{"formula": "Ag", "sg": "Fm-3m", "case": "free-standing 1.03 nm diameter [110] nanowire, 14 atoms per repeat, 300 K, current along the wire", "xc": "RPBE on rescaled r²SCAN geometries", "remark": "not checked against measurements", "ballistic conductance at E − E_F = -0.2 eV [G₀]": 9.97, "ballistic conductance at E − E_F = -0.1 eV [G₀]": 10.0, "ballistic conductance at E − E_F = +0.1 eV [G₀]": 9.96, "ballistic conductance at E − E_F = +0.2 eV [G₀]": 9.99}
{"formula": "Nb (niobium)", "sg": "Im-3m", "case": "free-standing [100] nanowire (d = 0.65 nm), 6 atoms/cell, 300 K, I ∥ wire axis", "xc": "PBEsol + non-self-consistent spin-orbit coupling on rescaled r²SCAN geometries", "remark": "not checked against measurements; functionals differ widely on its moments; its moments gain little, and may vanish with more k-points", "Sharvin conductance [G₀]": 6.06, "Sharvin conductance per unit area [×10¹⁵ S/m²]": 1.45, "bulk-normalized ballistic conductance per area": 0.735, "CRTA conductivity divided by the bulk value at identical τ": 0.853}
{"formula": "TaN", "sg": "P-6m2", "case": "free-standing 0.57 nm diameter [10-10] nanowire, 12 atoms per repeat, as Ta6N6, 300 K, current along the wire", "xc": "RPBE on rescaled r²SCAN geometries", "remark": "not checked against measurements; gapped, so only thermal carriers conduct and the value is very unsure; run without spin, though it may be magnetic", "Sharvin conductance [G₀]": 0.0444, "Sharvin conductance per unit area [×10¹⁵ S/m²]": 0.0133, "bulk-normalized ballistic conductance per area": 0.322, "CRTA conductivity divided by the bulk value at identical τ": 0.0834}
{"formula": "Ir (iridium)", "sg": "Fm-3m", "case": "free-standing [100] nanowire (d = 1.23 nm), 32 atoms/cell, 300 K, I ∥ wire axis", "xc": "RPBE on rescaled r²SCAN geometries", "remark": "not checked against measurements", "ballistic conductance at E − E_F = -0.2 eV [G₀]": 19.4, "ballistic conductance at E − E_F = -0.1 eV [G₀]": 17.4, "ballistic conductance at E − E_F = +0.1 eV [G₀]": 16.8, "ballistic conductance at E − E_F = +0.2 eV [G₀]": 16.7}
{"formula": "RhSi (rhodium silicide)", "sg": "P213", "case": "free-standing [100] nanowire (d = 1.06 nm), 32 atoms/cell, cell formula Rh16Si16, 300 K, I ∥ wire axis", "xc": "DFT-r2SCAN", "remark": "not checked against measurements", "Sharvin conductance [G₀]": 2.93, "Sharvin conductance per unit area [×10¹⁵ S/m²]": 0.259, "bulk-normalized ballistic conductance per area": 2.70, "CRTA conductivity divided by the bulk value at identical τ": 2.16}
{"formula": "Co (cobalt)", "sg": "P63/mmc", "case": "free-standing [10-10] nanowire (d = 0.56 nm), 10 atoms/cell, 300 K, I ∥ wire axis", "xc": "RPBE on rescaled PBEsol geometries", "remark": "not checked against measurements; a lower magnetic state may have been missed", "Sharvin conductance [G₀]": 3.94, "Sharvin conductance per unit area [×10¹⁵ S/m²]": 1.20, "bulk-normalized ballistic conductance per area": 1.15, "CRTA conductivity divided by the bulk value at identical τ": 1.31, "percentage of ballistic conductance carried by majority-spin electrons [%]": 62}
{"formula": "W", "sg": "Im-3m", "case": "free-standing 1.01 nm diameter [100] nanowire, 16 atoms per repeat, 300 K, current along the wire", "xc": "DFT-r2SCAN", "remark": "not checked against measurements", "ballistic conductance at E − E_F = -0.2 eV [G₀]": 12.2, "ballistic conductance at E − E_F = -0.1 eV [G₀]": 15.1, "ballistic conductance at E − E_F = +0.1 eV [G₀]": 13.1, "ballistic conductance at E − E_F = +0.2 eV [G₀]": 16.3}
{"formula": "Ta (tantalum)", "sg": "Im-3m", "case": "free-standing [111] nanowire (d = 0.98 nm), 12 atoms/cell, 300 K, I ∥ wire axis", "xc": "PBEsol + non-self-consistent spin-orbit coupling on rescaled r²SCAN geometries", "remark": "not checked against measurements; functionals differ widely on its moments", "Sharvin conductance [G₀]": 11.3, "Sharvin conductance per unit area [×10¹⁵ S/m²]": 1.17, "bulk-normalized ballistic conductance per area": 0.647, "CRTA conductivity divided by the bulk value at identical τ": 0.398}
{"formula": "CoSi (cobalt monosilicide)", "sg": "P213", "case": "free-standing [110] nanowire (d = 1 nm), 46 atoms/cell, cell formula Co23Si23, 300 K, I ∥ wire axis", "xc": "DFT-r2SCAN", "remark": "not checked against measurements; magnetic here, unlike the bulk, perhaps spuriously", "ballistic conductance at E − E_F = -0.2 eV [G₀]": 1.54, "ballistic conductance at E − E_F = -0.1 eV [G₀]": 1.97, "ballistic conductance at E − E_F = +0.1 eV [G₀]": 0.761, "ballistic conductance at E − E_F = +0.2 eV [G₀]": 1.06}
{"formula": "AlIr", "sg": "Pm-3m", "case": "free-standing [100] nanowire (d = 0.96 nm), 16 atoms/cell, cell formula Al8Ir8, 300 K, I ∥ wire axis", "xc": "PBEsol on rescaled r²SCAN geometries", "remark": "not checked against measurements", "Sharvin conductance [G₀]": 8.16, "Sharvin conductance per unit area [×10¹⁵ S/m²]": 0.883, "bulk-normalized ballistic conductance per area": 2.58, "CRTA conductivity divided by the bulk value at identical τ": 2.07}
{"formula": "AlPt", "sg": "P213", "case": "free-standing [111] nanowire (d = 1.09 nm), 54 atoms/cell, cell formula Al27Pt27, 300 K, I ∥ wire axis", "xc": "PBEsol + non-self-consistent spin-orbit coupling on rescaled r²SCAN geometries", "remark": "not checked against measurements; partly reconstructed from the ideal cut; the k-mesh may miscount a channel", "Sharvin conductance [G₀]": 2.70, "Sharvin conductance per unit area [×10¹⁵ S/m²]": 0.226, "bulk-normalized ballistic conductance per area": 1.12, "CRTA conductivity divided by the bulk value at identical τ": 0.407}
{"formula": "AlMo3", "sg": "Pm-3n", "case": "free-standing [100] nanowire (d = 0.79 nm), 16 atoms/cell, cell formula Al4Mo12, 300 K, I ∥ wire axis", "xc": "DFT-r2SCAN", "remark": "not checked against measurements; magnetic here, unlike the bulk, perhaps spuriously; another spin state competes", "Sharvin conductance [G₀]": 5.02, "Sharvin conductance per unit area [×10¹⁵ S/m²]": 0.794, "bulk-normalized ballistic conductance per area": 1.38, "CRTA conductivity divided by the bulk value at identical τ": 1.21, "percentage of ballistic conductance carried by majority-spin electrons [%]": 60}
{"formula": "NiAl (nickel monoaluminide)", "sg": "Pm-3m", "case": "free-standing [100] nanowire (d = 2.14 nm), 88 atoms/cell, cell formula Al44Ni44, 300 K, I ∥ wire axis", "xc": "RPBE on rescaled r²SCAN geometries", "remark": "not checked against measurements; the k-mesh may miscount a channel", "Sharvin conductance [G₀]": 39.8, "Sharvin conductance per unit area [×10¹⁵ S/m²]": 0.825, "bulk-normalized ballistic conductance per area": 0.855, "CRTA conductivity divided by the bulk value at identical τ": 0.542}
{"formula": "MoSi2", "sg": "I4/mmm", "case": "free-standing 0.8 nm diameter [100] nanowire, 12 atoms per repeat, as Mo4Si8, 300 K, current along the wire", "xc": "DFT-r2SCAN", "remark": "not checked against measurements; another spin state competes", "ballistic conductance at E − E_F = -0.2 eV [G₀]": 4.37, "ballistic conductance at E − E_F = -0.1 eV [G₀]": 3.34, "ballistic conductance at E − E_F = +0.1 eV [G₀]": 3.49, "ballistic conductance at E − E_F = +0.2 eV [G₀]": 3.84}
{"formula": "CoSi2", "sg": "Fm-3m", "case": "free-standing 1.63 nm diameter [110] nanowire, 63 atoms per repeat, as Co21Si42, 300 K, current along the wire", "xc": "PBEsol on rescaled r²SCAN geometries", "remark": "not checked against measurements; the k-mesh may miscount a channel", "Sharvin conductance [G₀]": 15.5, "Sharvin conductance per unit area [×10¹⁵ S/m²]": 0.574, "bulk-normalized ballistic conductance per area": 0.714, "CRTA conductivity divided by the bulk value at identical τ": 0.434}
{"formula": "IrSi (iridium monosilicide)", "sg": "Pnma", "case": "free-standing [010] nanowire (d = 0.74 nm), 10 atoms/cell, cell formula Ir5Si5, 300 K, I ∥ wire axis", "xc": "PBEsol + non-self-consistent spin-orbit coupling on rescaled r²SCAN geometries", "remark": "not checked against measurements; functionals differ widely on its moments; its moments gain little, and may vanish with more k-points", "ballistic conductance at E − E_F = -0.2 eV [G₀]": 2.98, "ballistic conductance at E − E_F = -0.1 eV [G₀]": 3.70, "ballistic conductance at E − E_F = +0.1 eV [G₀]": 4.03, "ballistic conductance at E − E_F = +0.2 eV [G₀]": 3.93}
{"formula": "Al3Sc (scandium trialuminide)", "sg": "Pm-3m", "case": "free-standing [110] nanowire (d = 1.55 nm), 64 atoms/cell, cell formula Al48Sc16, 300 K, I ∥ wire axis", "xc": "DFT-r2SCAN", "remark": "not checked against measurements", "ballistic conductance at E − E_F = -0.2 eV [G₀]": 9.45, "ballistic conductance at E − E_F = -0.1 eV [G₀]": 6.56, "ballistic conductance at E − E_F = +0.1 eV [G₀]": 8.57, "ballistic conductance at E − E_F = +0.2 eV [G₀]": 6.99}
{"formula": "Au (gold)", "sg": "Fm-3m", "case": "free-standing [111] nanowire (d = 0.47 nm), 7 atoms/cell, 300 K, I ∥ wire axis", "xc": "PBEsol on rescaled r²SCAN geometries", "remark": "not checked against measurements", "Sharvin conductance [G₀]": 1.96, "Sharvin conductance per unit area [×10¹⁵ S/m²]": 0.900, "bulk-normalized ballistic conductance per area": 1.05, "CRTA conductivity divided by the bulk value at identical τ": 0.218}
{"formula": "Cu (copper)", "sg": "Fm-3m", "case": "free-standing [111] nanowire (d = 0.48 nm), 10 atoms/cell, 300 K, I ∥ wire axis", "xc": "PBEsol on rescaled r²SCAN geometries", "remark": "not checked against measurements; partly reconstructed from the ideal cut", "ballistic conductance at E − E_F = -0.2 eV [G₀]": 2.94, "ballistic conductance at E − E_F = -0.1 eV [G₀]": 2.99, "ballistic conductance at E − E_F = +0.1 eV [G₀]": 3.00, "ballistic conductance at E − E_F = +0.2 eV [G₀]": 2.97}
{"formula": "TiAl", "sg": "P4/mmm", "case": "free-standing 0.47 nm diameter [110] nanowire, indices of the four-atom cell, 3 atoms per repeat, as Al2Ti, 300 K, current along the wire", "xc": "PBEsol on rescaled r²SCAN geometries", "remark": "not checked against measurements; the relaxation wasn't fully converged", "Sharvin conductance [G₀]": 2.99, "Sharvin conductance per unit area [×10¹⁵ S/m²]": 1.37, "bulk-normalized ballistic conductance per area": 1.54, "CRTA conductivity divided by the bulk value at identical τ": 1.81, "percentage of ballistic conductance carried by majority-spin electrons [%]": 65}
{"formula": "RhAl (rhodium aluminide)", "sg": "Pm-3m", "case": "free-standing [110] nanowire (d = 0.49 nm), 6 atoms/cell, cell formula Al3Rh3, 300 K, I ∥ wire axis", "xc": "PBEsol + non-self-consistent spin-orbit coupling on rescaled r²SCAN geometries", "remark": "not checked against measurements; gapped, so only thermal carriers conduct and the value is very unsure", "Sharvin conductance [G₀]": 0.189, "Sharvin conductance per unit area [×10¹⁵ S/m²]": 0.0782, "bulk-normalized ballistic conductance per area": 0.185, "CRTA conductivity divided by the bulk value at identical τ": 0.0869}
{"formula": "TaP (tantalum phosphide)", "sg": "I41md", "case": "free-standing [110] nanowire (d = 1.24 nm), 36 atoms/cell, cell formula Ta18P18, 300 K, I ∥ wire axis", "xc": "PBEsol + non-self-consistent spin-orbit coupling on rescaled r²SCAN geometries", "remark": "not checked against measurements; partly reconstructed from the ideal cut; the k-mesh may miscount a channel", "Sharvin conductance [G₀]": 4.32, "Sharvin conductance per unit area [×10¹⁵ S/m²]": 0.281, "bulk-normalized ballistic conductance per area": 7.36, "CRTA conductivity divided by the bulk value at identical τ": 3.92}
{"formula": "Mo2N (dimolybdenum nitride)", "sg": "I41/amd", "case": "free-standing [100] nanowire (d = 0.57 nm), 9 atoms/cell, cell formula Mo6N3, 300 K, I ∥ wire axis", "xc": "DFT-r2SCAN", "remark": "not checked against measurements; partly reconstructed from the ideal cut; magnetic here, unlike the bulk, perhaps spuriously; gapped, so only thermal carriers conduct and the value is very unsure", "Sharvin conductance [G₀]": 0.0354, "Sharvin conductance per unit area [×10¹⁵ S/m²]": 0.0108, "bulk-normalized ballistic conductance per area": 0.0118, "CRTA conductivity divided by the bulk value at identical τ": 0.0044}
{"formula": "TaAs", "sg": "I41md", "case": "free-standing 0.8 nm diameter [110] nanowire, 14 atoms per repeat, as Ta7As7, 300 K, current along the wire", "xc": "PBEsol + non-self-consistent spin-orbit coupling on rescaled r²SCAN geometries", "remark": "not checked against measurements; partly reconstructed from the ideal cut; very sensitive to the Fermi level", "ballistic conductance at E − E_F = -0.2 eV [G₀]": 1.53, "ballistic conductance at E − E_F = -0.1 eV [G₀]": 1.28, "ballistic conductance at E − E_F = +0.1 eV [G₀]": 2.14, "ballistic conductance at E − E_F = +0.2 eV [G₀]": 2.65}
{"formula": "Mo (molybdenum)", "sg": "Im-3m", "case": "free-standing [111] nanowire (d = 1.64 nm), 37 atoms/cell, 300 K, I ∥ wire axis", "xc": "DFT-r2SCAN", "remark": "not checked against measurements; the k-mesh may miscount a channel", "Sharvin conductance [G₀]": 35.9, "Sharvin conductance per unit area [×10¹⁵ S/m²]": 1.31, "bulk-normalized ballistic conductance per area": 1.09, "CRTA conductivity divided by the bulk value at identical τ": 0.758}
{"formula": "Rh", "sg": "Fm-3m", "case": "free-standing 0.56 nm diameter [111] nanowire, 12 atoms per repeat, 300 K, current along the wire", "xc": "RPBE on rescaled r²SCAN geometries", "remark": "not checked against measurements; a lower magnetic state may have been missed", "ballistic conductance at E − E_F = -0.2 eV [G₀]": 4.39, "ballistic conductance at E − E_F = -0.1 eV [G₀]": 3.10, "ballistic conductance at E − E_F = +0.1 eV [G₀]": 3.10, "ballistic conductance at E − E_F = +0.2 eV [G₀]": 2.91}
{"formula": "Ru", "sg": "P63/mmc", "case": "free-standing 0.99 nm diameter [0001] nanowire, 24 atoms per repeat, 300 K, current along the wire", "xc": "RPBE on rescaled r²SCAN geometries", "remark": "not checked against measurements; functionals differ widely on its moments", "ballistic conductance at E − E_F = -0.2 eV [G₀]": 10.2, "ballistic conductance at E − E_F = -0.1 eV [G₀]": 6.70, "ballistic conductance at E − E_F = +0.1 eV [G₀]": 8.40, "ballistic conductance at E − E_F = +0.2 eV [G₀]": 10.5}
{"formula": "Os (osmium)", "sg": "P63/mmc", "case": "free-standing [0001] nanowire (d = 0.46 nm), 5 atoms/cell, 300 K, I ∥ wire axis", "xc": "PBEsol on rescaled r²SCAN geometries", "remark": "not checked against measurements; the relaxation wasn't fully converged; functionals differ widely on its moments", "Sharvin conductance [G₀]": 4.76, "Sharvin conductance per unit area [×10¹⁵ S/m²]": 2.28, "bulk-normalized ballistic conductance per area": 1.58, "CRTA conductivity divided by the bulk value at identical τ": 1.17, "percentage of ballistic conductance carried by majority-spin electrons [%]": 60}
{"formula": "MoP", "sg": "P-6m2", "case": "free-standing 0.96 nm diameter [0001] nanowire, 16 atoms per repeat, as Mo8P8, 300 K, current along the wire", "xc": "PBEsol on rescaled r²SCAN geometries", "remark": "not checked against measurements; functionals differ widely on its moments", "Sharvin conductance [G₀]": 4.99, "Sharvin conductance per unit area [×10¹⁵ S/m²]": 0.540, "bulk-normalized ballistic conductance per area": 0.712, "CRTA conductivity divided by the bulk value at identical τ": 0.269, "fraction of the ballistic conductance carried by the more conductive spin channel [%]": 52}
{"formula": "RuAl (ruthenium aluminide)", "sg": "Pm-3m", "case": "free-standing [100] nanowire (d = 1.84 nm), 60 atoms/cell, cell formula Al30Ru30, 300 K, I ∥ wire axis", "xc": "RPBE on rescaled r²SCAN geometries", "remark": "not checked against measurements; functionals differ widely on its moments; the k-mesh may miscount a channel", "Sharvin conductance [G₀]": 34.2, "Sharvin conductance per unit area [×10¹⁵ S/m²]": 0.969, "bulk-normalized ballistic conductance per area": 0.781, "CRTA conductivity divided by the bulk value at identical τ": 0.565, "fraction of the ballistic conductance carried by the more conductive spin channel [%]": 50}
{"formula": "Pt (platinum)", "sg": "Fm-3m", "case": "free-standing [110] nanowire (d = 0.74 nm), 8 atoms/cell, 300 K, I ∥ wire axis", "xc": "RPBE on rescaled PBEsol geometries", "remark": "not checked against measurements; functionals differ widely on its moments", "Sharvin conductance [G₀]": 7.51, "Sharvin conductance per unit area [×10¹⁵ S/m²]": 1.29, "bulk-normalized ballistic conductance per area": 0.643, "CRTA conductivity divided by the bulk value at identical τ": 0.490, "percentage of ballistic conductance carried by majority-spin electrons [%]": 43}
{"formula": "WC", "sg": "P-6m2", "case": "free-standing 1.06 nm diameter [0001] nanowire, 24 atoms per repeat, as W12C12, 300 K, current along the wire", "xc": "DFT-r2SCAN", "remark": "not checked against measurements; magnetic here, unlike the bulk, perhaps spuriously; functionals differ widely on its moments", "Sharvin conductance [G₀]": 8.07, "Sharvin conductance per unit area [×10¹⁵ S/m²]": 0.707, "bulk-normalized ballistic conductance per area": 3.19, "CRTA conductivity divided by the bulk value at identical τ": 1.90, "fraction of the ballistic conductance carried by the more conductive spin channel [%]": 51}